Simulation summary

When Ta2ReNi2 [I4/mmm] is calculated with r²SCAN, the mean atomic volume is 14.2 Å³ per atom.

We ran GGA-PBE on HgRb2SnTe4 [I-42m, tetragonal] and found that its crystallographic density Dx is 5.37 g cm⁻³, its signed distance to the hull of all other phases (positive above) is -4 meV/atom and its cohesive energy per atom is 2.39 eV atom⁻¹.